First-principles data

When In3GaB2P6 (P3m1) is calculated with GGA-PBEsol, the elastic tensor component C44 is 35.42 GPa, the polycrystalline Poisson's ratio ν (Hill average) is 0.294, the empirically estimated Vickers hardness is 5.862 GPa, the speed of sound (longitudinal, polycrystalline) is 5.506 km/s, the polycrystalline shear wave velocity is 2.975 km/s and the θD^el is 366.6 K.